Computed values

Q: What does PBEsol give for LaMg2As2 (P-3m1)?
A: The e-ph-limited resistivity at 300 K, minimised over current direction is 28.80 μΩ·cm, the resistivity anisotropy ρ_max/ρ_min is 14.30, the resistivity due to phonon scattering at 77 K, calculated with Ziman's formula is 7.85 μΩ·cm, the phonon-limited TCR at 300 K is 0.35 % per K, the Drude relaxation time at 300 K is 10.2 fs and the ħω_p (PBEsol) is 3.39 eV.

Task: estimate the PBEsol result for KWO3 (Pm-3m).
Answer: e-ph-limited resistivity at 300 K, minimised over current direction 5.85 μΩ·cm, resistivity anisotropy ρ_max/ρ_min 1.00 and 300 K nanowire resistivity for a square cross section 8 nm on a side 14.4 μΩ·cm

Task: estimate the PBEsol result for ordered PdHg0.5Zn0.5 (P4/mmm).
Answer: e-ph-limited resistivity at 300 K, minimised over current direction 3.16 μΩ·cm, resistivity anisotropy ρ_max/ρ_min 1.60, resistivity due to phonon scattering at 77 K, calculated with Ziman's formula 0.81 μΩ·cm, phonon-limited TCR at 300 K 0.35 % per K, Drude relaxation time at 300 K 26.5 fs and ħω_p (PBEsol) 6.63 eV

Task: estimate the PBEsol result for ScRhH3 (Cmcm).
Answer: e-ph-limited resistivity at 300 K, minimised over current direction 3.27 μΩ·cm, resistivity anisotropy ρ_max/ρ_min 56.75, resistivity due to phonon scattering at 77 K, calculated with Ziman's formula 1.07 μΩ·cm, phonon-limited TCR at 300 K 0.47 % per K, Drude relaxation time at 300 K 36.6 fs and ħω_p (PBEsol) 3.77 eV

Q: What does PBEsol give for TiWMoC3 (R3m)?
A: The e-ph-limited resistivity at 300 K, minimised over current direction is 26.74 μΩ·cm, the resistivity anisotropy ρ_max/ρ_min is 3.07 and the 300 K nanowire resistivity for a square cross section 8 nm on a side is 67.9 μΩ·cm.

Task: estimate the PBEsol result for Sr2Ag3Sb (P-6m2).
Answer: e-ph-limited resistivity at 300 K, minimised over current direction 21.81 μΩ·cm, resistivity anisotropy ρ_max/ρ_min 3.80, resistivity due to phonon scattering at 77 K, calculated with Ziman's formula 6.61 μΩ·cm, phonon-limited TCR at 300 K 0.34 % per K, Drude relaxation time at 300 K 18.0 fs and ħω_p (PBEsol) 3.06 eV

Task: estimate the PBEsol result for inverse Heusler Fe2NiSi.
Answer: e-ph-limited resistivity at 300 K, minimised over current direction 10.67 μΩ·cm, average phonon-limited current spin polarization 84 %, absolute value of the average spin polarisation of the phonon-limited current 84 % and max. current spin polarization P_max over all directions (e–ph scattering only) 84 %

Task: estimate the PBEsol result for Sr2Zn2Br (P63/mmc).
Answer: e-ph-limited resistivity at 300 K, minimised over current direction 20.92 μΩ·cm, resistivity anisotropy ρ_max/ρ_min 95.18, resistivity due to phonon scattering at 77 K, calculated with Ziman's formula 6.13 μΩ·cm, phonon-limited TCR at 300 K 0.35 % per K, Drude relaxation time at 300 K 13.1 fs and ħω_p (PBEsol) 3.46 eV